Computed values

r2SCAN run on Mn3 Rh2 Se8 (No. 12), Ir on the Rh site, 1 in 4 (remark: not the ground state) finished: near-Fermi-level density of states (DOS, window half-width ≈ 0.4 eV) = 0.271 states/eV per atom, DOS spin polarization near EF = 51.34 %, net μ_spin per cell = 22 μ_B, largest single-site spin moment (m_max) = 4.472 μ_B
PBEsol run on Hf3 N1 (No. 182) finished: mean atomic volume = 17.0 Å³/atom
LDA run on TiWO3 (C2/m), (100) surface, 10.4 Å film finished: near-Fermi-level density of states (DOS, window half-width ≈ 0.2 eV) = 0.563 states/eV per atom
r2SCAN run on In1 La2 Pd2 (No. 127) finished: lattice constant a = 7.944 angstrom, c lattice constant = 3.939 angstrom, density ρ = 8.089 g/cm³, average nearest-neighbor distance = 2.952 angstrom, minimum atomic pair distance r_min = 2.866 angstrom
HSE06 run on CdZnSeTe (Pm), Bi substituting for Te (next to 1 Cd and 3 Zn), 1 in 8 finished: calculated maximum bandgap in the neighbourhood of the Fermi energy = 1.047 eV, calculated HOMO-LUMO energy gap ΔEHL = 0.000 eV
HSE06 run on As2 Ca2 P1 Sr1 (No. 38) finished: average distance between Sr and its 6 nearest neighbours = 3.100 angstrom
WC run on Hf2 S10 Sn1 Ti2, Te on the S site (next to 1 Sn and 2 Ti) in a sheet, 1 in 30 finished: electron affinity χ = 5.70 eV
PBEsol run on Eu1 P2 Ru2 (No. 139) finished: near-Fermi-level density of states (DOS, window half-width ≈ 0.4 eV) = 1.233 states/eV per atom, DOS spin polarization near EF = 72.12 %, largest single-site spin moment (m_max) = 6.675 μ_B
r2SCAN run on TiMoSeTe3 (P-1), neutral Cu interstitial, 24-atom cell, from the pure elements (remark: doubtful: it includes the strain energy of another functional's geometry) finished: formation energy = 0.18 eV
r2SCAN+rVV10 run on Cl6 In2 Na1 Sc1 (No. 146), neutral Sc on the In site (site 1 of 2), 30-atom cell, from the pure elements (remark: doubtful) finished: formation energy = -0.56 eV
PBEsol run on As3 In5 P1 Sb1 (100) (No. 44), 8.7 Å film finished: ionization potential = 4.72 eV
r2SCAN run on In2 P1 Pt8 (No. 65), Pb on the In site, 1 in 6 finished: near-Fermi-level density of states (DOS, window half-width ≈ 0.4 eV) = 0.396 states/eV per atom